Calculated properties

| compound | space group | case | method | remark | result |
|---|---|---|---|---|---|
| regular-density glassy SiO2 (structure created by bond switching) | - | reaction Si-O + HF → Si-F + H-O of one molecule with one Si-O bond, for one 1.64 Å Si–O bond selected for low product energy, attacked Si coordinated by 4 O, leaving O by 2 Si, Si–O–Si angle 143° | r²SCAN+rVV10 | this method missed its lab check on reaction energies; the glass is a bond-switching model | G(products) − G(reactants) at 25 °C with each gas at 1 bar -0.76 eV; G(products) − G(reactants) at 400 °C with each gas at 1 bar -0.19 eV; G(products) − G(reactants) at 900 °C with each gas at 1 bar 0.53 eV |
| F_i in amorphous InGaZnO4 with a low mass density of 5.24 g/cm³ | - | site occupied as fluoride at defect charge -1, F lying 2.11 Å from one Ga and 2.17 and 2.25 Å from two In cations, electron chemical potential at the CBM, ½F2 reference state | r2SCAN | a learned potential made the glass; not checked against measurements; one site in one model | formation energy in charge state -1 -2.95 eV |
| reaction hfac* → CHC(CF3)O* + CF3CO* on Ru(0001) | - | hfac: hexafluoroacetylacetonate | RPBE//rev-vdW-DF2 | - | forward activation barrier from the adsorbed reactant 0.51 eV |
| Cl-terminated Si(001)-(2×1) under +1.5% biaxial strain | - | reaction C (second layer) + Si (top layer) → C (top layer) + Si (second layer) (direct exchange between the top two layers; the two bonded atoms swap places directly, with no adatom or vacancy to help), 2.44 nm² slab cell | transition-state theory on r²SCAN+rVV10 | not checked against measurements | lg(k/s⁻¹) at 400 °C -7.2; lg(k/s⁻¹) at 600 °C -2.5; lg(k/s⁻¹) at 800 °C 0.5; lg(k/s⁻¹) at 1000 °C 2.5 |
| monoclinic HfO2 | P2_1/c | iridium atom occupying a hafnium lattice site (Ir_Hf), μ_tot(q = +2) = 3 μB, μ_tot(q = +1) = 2 μB, q = +1 in a metastable atomic configuration | DD-r²SCAN | the spin is unsure; the carrier changes its orbital on the way; the host also self-traps holes; such barriers missed their lab check, and real ones can be far lower | height of the crossing point above the initial-state minimum in the configuration coordinate diagram, hole capture at q = +1 0.07 eV; Marcus hole-capture barrier, q = +1 0.05 eV |
| Si-I | - | tin–iron defect pair (Sn_Si–Fe_i), charge +1, spin 3/2, about C2v symmetry, nucleus: Si with 4 Si at 2.35 to 2.36 Å, 4.55 Å from the atom with the most spin, mean of 2 alike | DD-PBE0 on HSE06 geometries | the isotropic part lacks core polarization | isotropic hyperfine constant a(²⁹Si) -3.17 MHz; ²⁹Si dipolar hyperfine coupling T (A∥ = a_iso + 2T) -0.40 MHz |
| dissociative ionization of gaseous VCl3(SH) by electron impact to give VCl3 + SH⁺ + 2 e⁻ | - | - | ωB97M-V//ωB97X-D3(BJ) | not checked against measurements; unsure, as CCSD(T) disagrees | thermodynamic threshold energy at 0 K 12.41 eV |
| missing oxygen atom in amorphous In-Ga-Zn oxide with In, Ga and Zn in the atomic ratio 1:1:2 | - | 162-atom supercell, sample 2 | HSE06 (relaxed in HSE06) | a learned potential made the glass; not checked against measurements | long-range migration barrier from the lowest-energy site, charge state +2 1.40 eV |